Simulation summary

uncovered (0001) face of ruthenium, surface Ru atom (bonded to H and 9 Ru, and to C and B of the adsorbate; 0.1 Å above the adsorbate-free surface's top heavy atom; one of 3 alike) beside intact adsorbed BMe3, adsorbed at an areal density of 0.99/nm²
functional: PBEsol ΔSCF on r²SCAN+rVV10 geometries
remark: its lab check passed, but had no case like this
Ru 3d5/2 binding energy (referenced to the Fermi level, calibrated to one measured line): 279.83 eV
Ru 3d5/2 BE shift from the substrate signal: -0.17 eV